silicon, pair made of a Sb substitutional and a S substitutional, charge 0, spin 1/2, about C3v symmetry, nucleus: S with 3 Si at 2.31 Å, part of the defect, 2.31 Å from the atom with the most spin by r2SCAN on HSE06 geometries (remark: the cell is far too small for this state; the isotropic part lacks core polarization) => A$_{iso}$(³³S) 130 MHz, dipolar part T of the ³³S hyperfine tensor (A∥ = A$_{iso}$ + 2T) 2.82 MHz
aluminum nitride, pair made of Zr replacing Al and S replacing N, charge 0, spin 1, about C3v symmetry, nucleus: S with 3 Al at 2.19 Å and 1 Zr at 2.43 Å, part of the defect, 2.43 Å from the atom with the most spin by DD-PBE0 on HSE06 geometries (remark: the isotropic part lacks core polarization) => A$_{iso}$(³³S) -11.1 MHz, dipolar part T of the ³³S hyperfine tensor (A∥ = A$_{iso}$ + 2T) -0.58 MHz
β-gallium(III) oxide, pair made of Zn replacing Ga and S replacing O, charge 0, spin 1/2, on the Ga site with 4 O at a mean 1.84 Å and the O site with 3 Ga at a mean 1.91 Å, about Cs symmetry, nucleus: S with 1 Zn at 2.31 Å and 2 Ga at 2.31 to 2.32 Å, part of the defect and with the most spin by r2SCAN on HSE06 geometries (remark: this charge is never the stable one; the isotropic part lacks core polarization) => A$_{iso}$(³³S) 47.6 MHz, dipolar part T of the ³³S hyperfine tensor (A∥ = A$_{iso}$ + 2T) 67.1 MHz
monoclinic HfO2 (P21/c), S on O's site next to W on Hf's site, charge 0, spin 1, on the O site with 3 Hf at a mean 2.08 Å, about C1 symmetry, nucleus: S with 1 W at 2.28 Å and 2 Hf at 2.39 to 2.53 Å, part of the defect, 2.28 Å from the atom with the most spin by DD-PBE0 on HSE06 geometries (remark: the isotropic part lacks core polarization) => A$_{iso}$(³³S) -5.32 MHz, dipolar part T of the ³³S hyperfine tensor (A∥ = A$_{iso}$ + 2T) -1.43 MHz
zinc oxide, pair made of S replacing O and Cu replacing Zn, charge +2, spin 1/2, about C1 symmetry, nucleus: S with 1 O at 1.65 Å, 1 Cu at 2.18 Å and 2 Zn at 2.38 to 2.41 Å, part of the defect, 2.18 Å from the atom with the most spin by PBEsol on HSE06 geometries (remark: the isotropic part lacks core polarization) => A$_{iso}$(³³S) 31.4 MHz, dipolar part T of the ³³S hyperfine tensor (A∥ = A$_{iso}$ + 2T) 25.4 MHz
indium phosphide, pair made of S replacing P and O replacing P, charge +1, spin 1/2, about Cs symmetry, nucleus: S with 4 In at 2.63 to 2.72 Å, part of the defect, 2.72 Å from the atom with the most spin by r2SCAN on HSE06 geometries (remark: this charge is never the stable one; the isotropic part lacks core polarization) => A$_{iso}$(³³S) 17.8 MHz, dipolar part T of the ³³S hyperfine tensor (A∥ = A$_{iso}$ + 2T) 1.99 MHz
4H-SiC (P63mc), C on Si's site next to S on C's site, 4H polytype, charge +1, spin 1/2, on the hexagonal site of C and the quasi-cubic site of Si, about Cs symmetry, nucleus: S with 3 Si at 2.13 to 2.15 Å, part of the defect, 2.45 Å from the atom with the most spin by r2SCAN on HSE06 geometries (remark: the isotropic part lacks core polarization) => A$_{iso}$(³³S) 47.5 MHz, dipolar part T of the ³³S hyperfine tensor (A∥ = A$_{iso}$ + 2T) 1.69 MHz
cubic diamond (carbon), pair made of a S substitutional and a Be substitutional, charge -1, spin 1/2, about Cs symmetry, nucleus: S with 3 C at 1.70 to 1.78 Å and 1 Be at 1.76 Å, part of the defect and with the most spin by DD-PBE0 on HSE06 geometries (remark: the isotropic part lacks core polarization) => A$_{iso}$(³³S) 16.5 MHz, dipolar part T of the ³³S hyperfine tensor (A∥ = A$_{iso}$ + 2T) 24.6 MHz